[r2SCAN+rVV10 and r2SCAN] CsCl-type SrTe (Pm-3m): strongest infrared line = 81 cm-1, strongest infrared line's intensity = 435 km/mol, total infrared intensity = 435 km/mol, highest polar longitudinal frequency = 150 cm-1
[r2SCAN+rVV10 and r2SCAN] Ag2GaAlTe4 (I-4): strongest infrared line = 305 cm-1, strongest infrared line's intensity = 522 km/mol, total infrared intensity = 1331 km/mol, highest polar longitudinal frequency = 316 cm-1
[DFT (r2SCAN)] Ba2La3Si3O12F (P63/m): strongest infrared line = 905 cm-1, strongest infrared line's intensity = 5169 km/mol, total infrared intensity = 15095 km/mol, highest polar longitudinal frequency = 984 cm-1
[DFT (r2SCAN)] Ca4TiSn3Si4O20 (P-1): strongest infrared line = 841 cm-1, strongest infrared line's intensity = 2905 km/mol, total infrared intensity = 27051 km/mol, highest polar longitudinal frequency = 1013 cm-1
[r2SCAN+rVV10 and r2SCAN] TlTbS2 (R-3m): strongest infrared line = 177 cm-1, strongest infrared line's intensity = 1287 km/mol, total infrared intensity = 1959 km/mol, highest polar longitudinal frequency = 289 cm-1
[DFT (r2SCAN)] TmCuS2 (Pnma): strongest infrared line = 194 cm-1, strongest infrared line's intensity = 492 km/mol, total infrared intensity = 1399 km/mol, highest polar longitudinal frequency = 373 cm-1
[DFT (r2SCAN)] LaAgOTe (P4/nmm): strongest infrared line = 267 cm-1, strongest infrared line's intensity = 1555 km/mol, total infrared intensity = 2895 km/mol, highest polar longitudinal frequency = 498 cm-1
[r2SCAN+U and HSE06] perovskite RbVF3: strongest infrared line = 436 cm-1, strongest infrared line's intensity = 768 km/mol, total infrared intensity = 1036 km/mol, highest polar longitudinal frequency = 524 cm-1
[r2SCAN+rVV10 and r2SCAN] Bi2AsS2 (C2/m): strongest infrared line = 109 cm-1, strongest infrared line's intensity = 1052 km/mol, total infrared intensity = 2927 km/mol, highest polar longitudinal frequency = 302 cm-1
[DFT (r2SCAN)] KSmHP3O10 (P-1): strongest infrared line = 2796 cm-1, strongest infrared line's intensity = 4142 km/mol, total infrared intensity = 14446 km/mol, highest polar longitudinal frequency = 2867 cm-1
[r2SCAN+rVV10 and r2SCAN] Ga2TeS4 (I4/m): strongest infrared line = 176 cm-1, strongest infrared line's intensity = 1179 km/mol, total infrared intensity = 3215 km/mol, highest polar longitudinal frequency = 368 cm-1
[DFT (r2SCAN)] aluminum(III) oxide (Al2O3) (C2/m): strongest infrared line = 499 cm-1, strongest infrared line's intensity = 408 km/mol, total infrared intensity = 3881 km/mol, highest polar longitudinal frequency = 950 cm-1
[r2SCAN+rVV10 and r2SCAN] Cs2HgPdCl6 (I4/mmm): strongest infrared line = 314 cm-1, strongest infrared line's intensity = 554 km/mol, total infrared intensity = 981 km/mol, highest polar longitudinal frequency = 339 cm-1
[DFT (r2SCAN)] MgZnS2 (I-42d): strongest infrared line = 291 cm-1, strongest infrared line's intensity = 289 km/mol, total infrared intensity = 1318 km/mol, highest polar longitudinal frequency = 408 cm-1
[r2SCAN+rVV10 and r2SCAN] Cu(NH3)2Br (C2/c): strongest infrared line = 3344 cm-1, strongest infrared line's intensity = 1859 km/mol, total infrared intensity = 4625 km/mol, highest polar longitudinal frequency = 3434 cm-1
[DFT (r2SCAN)] Sr3Te4O11 (P-1): strongest infrared line = 554 cm-1, strongest infrared line's intensity = 1556 km/mol, total infrared intensity = 11082 km/mol, highest polar longitudinal frequency = 794 cm-1
[r2SCAN+U and HSE06] TmCrO4 (I4_122): strongest infrared line = 774 cm-1, strongest infrared line's intensity = 2231 km/mol, total infrared intensity = 5659 km/mol, highest polar longitudinal frequency = 952 cm-1
[DFT (PBEsol)] M-type gadolinium orthotantalate (C2/c): strongest infrared line = 528 cm-1, strongest infrared line's intensity = 1364 km/mol, total infrared intensity = 6237 km/mol, highest polar longitudinal frequency = 810 cm-1
[r2SCAN+rVV10 and r2SCAN] AgScTe2 (P-3m1): strongest infrared line = 164 cm-1, strongest infrared line's intensity = 1240 km/mol, total infrared intensity = 1559 km/mol, highest polar longitudinal frequency = 250 cm-1
[DFT (r2SCAN)] Cs(NH3)NH2 (Pnma): strongest infrared line = 3157 cm-1, strongest infrared line's intensity = 1368 km/mol, total infrared intensity = 3128 km/mol, highest polar longitudinal frequency = 3510 cm-1
[DFT (r2SCAN)] ZnHfN2 (I-42d): strongest infrared line = 579 cm-1, strongest infrared line's intensity = 1527 km/mol, total infrared intensity = 4018 km/mol, highest polar longitudinal frequency = 749 cm-1
[r2SCAN+U and HSE06] vanadium(II) oxide (VO) (Pmmn): strongest infrared line = 462 cm-1, strongest infrared line's intensity = 394 km/mol, total infrared intensity = 1095 km/mol, highest polar longitudinal frequency = 636 cm-1
[DFT (r2SCAN)] Ba2CdB6O12 (R-3): strongest infrared line = 1406 cm-1, strongest infrared line's intensity = 6939 km/mol, total infrared intensity = 16746 km/mol, highest polar longitudinal frequency = 1520 cm-1
[DFT (r2SCAN)] La2N2S (C2/c): strongest infrared line = 322 cm-1, strongest infrared line's intensity = 1002 km/mol, total infrared intensity = 4843 km/mol, highest polar longitudinal frequency = 540 cm-1